1. OH-terminated α-cristobalite SiO2(101) with 4.9 single Si-OH groups per nm², band of the symmetric C-H stretch of CH3 bonded to Si (3 modes per cell) at the reacting site before the step O-SiMe3* + [AlMe2(OiPr)]2 → O-Al2Me3(OiPr)2* + SiMe4 (earlier: SiMe3(NMe2) binds at O-H and loses NMe2 as HNMe2), 1.6 nm² surface cell: r²SCAN+rVV10 (remark: not checked against measurements) surface-normal component of the infrared intensity per cell 2.2 km/mol